formula & space group & system & method & remark & E$_{surf}$ [J/m2] & lab value \\
\hline
Fe$_2$Co & Fmmm & (001) surface, 12.1 Å film & PW91 & doubtful: it includes the strain energy of another functional's geometry & 2.44 & - \\
Pt$_3$Au$_2$Cu & C2/m & (100) surface, 8.5 Å film & EAM (force field) & - & 1.88 & - \\
GeO$_2$ (germanium dioxide) & Pa$\bar{3}$ & (001) surface, 4.8 Å film & DFT-LDA & doubtful: it includes the strain energy of another functional's geometry & 1.76 & - \\
ScPO$_4$ (scandium phosphate) & I$\bar{4}$ & (100) surface, 11.4 Å film & GGA-PBE & - & 0.84 & - \\
NiRu & R$\bar{3}$m & (11$\bar{2}$0) surface, 5.2 Å film & WC & - & 3.15 & - \\
MgCdSe2 & P3m1 & (11-20) surface, 4.3 Å film & PBE+D3 & doubtful: it includes the strain energy of another functional's geometry & 0.44 & - \\
ordered W$_{0.5}$Mo$_{0.5}$Si$_2$ & C2/m & (100) surface, 15.6 Å film & GGA-PBEsol & - & 2.73 & - \\
PdNiGe2 & Pmn21 & (100) surface, 3.5 Å film & GGA-PBEsol & - & 1.30 & - \\
CaMn$_2$P$_2$ & P$\bar{3}$m1 & (11$\bar{2}$0) surface, 5.6 Å film & GGA-PBEsol & - & 1.37 & - \\
B1 zinc oxide & - & (001) surface, 4.3 Å film & GGA-PBE & - & 0.59 & - \\
Ga$_2$NP & P3m1 & (11$\bar{2}$0) surface, 7.0 Å film & PET-OMAD-S (machine-learned potential) & - & 0.46 & - \\
Ti2SiGe3 & C2 & (100) surface, 8.7 Å film & r²SCAN & doubtful: it includes the strain energy of another functional's geometry & 1.46 & - \\
4H-Cu & P63/mmc & (10-10) surface, 8.9 Å film & GGA-PBE & - & 1.35 & Cu (Fm-3m): mean surface energy = 1.725 J/m² (crystal-vapour) \\
β-gallium oxide & - & (001) surface, 17.1 Å film & SevenNet-l3i5 (machine-learned potential) & - & 0.98 & - \\
HfSnS$_4$ & P2$_1$ & (100) surface, 6.2 Å film & GGA-PBEsol & - & 0.26 & - \\
PtSeTe & P3m1 & (11$\bar{2}$0) surface, 5.9 Å film & GGA-PBEsol & - & 0.86 & - \\